Calculated properties

When HfTi2 in C2/m (+2.4% uniaxial strain along [001]) is calculated with PET-OMat-S (machine-learned potential), the volume per atom is 19.3 Å3/atom.
When AlGa3O6 in R3 (+2% biaxial strain in the (0001) plane) is calculated with PBE, the unit-cell parameter a is 5.095 angstrom, the unit cell dimension c is 13.32 angstrom, the ρ_calc is 5.523 g/cm^3, the mean nearest-neighbor separation is 1.948 angstrom, the minimum first-shell distance around Al is 1.921 angstrom and the longest center-to-vertex distance in the Al coordination polyhedron is 2.002 angstrom.
We ran PBEsol on InAlS3 in P63/mmc and found that its electron band mass is 0.13 m_e.
When Ga5Al3N8 in P3m1 is calculated with r2SCAN, the unit-cell parameter a is 3.156 angstrom, the unit cell dimension c is 20.49 angstrom, the ρ_calc is 5.090 g/cm^3 and the mean nearest-neighbor separation is 1.914 angstrom.
We ran LDA (VWN) on MoFe2Al in I4/mmm and found that its magnetic moment is 0.00 μ_B/atom.
When Ca2PbSnF8 in P4mm is calculated with PET-MAD-S 1.6+D3(BJ) (machine-learned potential), the volume per atom is 15.0 Å3/atom.
When a 2D sheet of WMoS4 (in-plane uniaxial ε = -1.5%, ⊥ shortest lattice translation) is calculated with r2SCAN, the strain energy is 2.953 meV atom⁻¹ and the uniaxial membrane stress (negative in compression) is -2.180 N/m.
We ran EAM (force field) on Pd3Au5 in P4mm and found that its lowest optical phonon frequency at Γ (imaginary shown as negative) is 34.96 cm-1.
We ran PBEsol on rock-salt carborundum in Fm-3m (biaxially strained by +3% in the (001) plane, cell otherwise fixed) and found that its electronic DOS in a window of about ±0.2 eV centered on the Fermi energy is 0.182 states/eV per atom, its mean magnitude of the group velocity on the Fermi surface is 5.289 10⁵ m/s, its strain energy is 24.47 meV atom⁻¹ and its half-trace of the in-plane stress tensor (compression negative) is 15.03 GPa.
We ran PBE+U on K2CoFeF7 in Imma and found that its magnetic moment is 0.18 μ_B/atom.
When a 2D sheet of TaMoTe4 is calculated with PBE, the electronic DOS in a window of about ±0.2 eV centered on the Fermi energy is 0.730 states/eV per atom.
When HfTi3TaN5 in R3m is calculated with PBE, the formation energy from the elements is -1.56 eV per atom.